Simulation summary

Task: estimate the r2SCAN result for Na2CaAsF (P4/mmm).
Answer: energy separation ΔE to the next valence band 0.00 eV

Task: estimate the r2SCAN result for Mn2AsTe (P-6m2, hexagonal).
Answer: bare plasma frequency ωpl 2.28 eV, root mean square (RMS) electron velocity on the Fermi surface 3.25 ×10⁵ m/s, product of electrical resistivity ρ and carrier mean free path λ 33.8 ×10⁻¹⁶ Ω m², lowest plasma frequency ωp 1.91 eV, highest plasma frequency ωp in any direction 2.90 eV and ρ0λ along the best axis 22.7 ×10⁻¹⁶ Ω m²

Task: estimate the r2SCAN result for Bi4Ti3Ca (Fmmm, orthorhombic).
Answer: bare plasma frequency ωpl 2.41 eV, root mean square (RMS) electron velocity on the Fermi surface 4.03 ×10⁵ m/s, product of electrical resistivity ρ and carrier mean free path λ 34.5 ×10⁻¹⁶ Ω m², lowest plasma frequency ωp 0.56 eV, highest plasma frequency ωp in any direction 2.96 eV and ρ0λ along the best axis 23.3 ×10⁻¹⁶ Ω m²

Task: estimate the r2SCAN+rVV10 result for K2TcI4Br2 (C2/m).
Answer: electron effective mass 2.30 m₀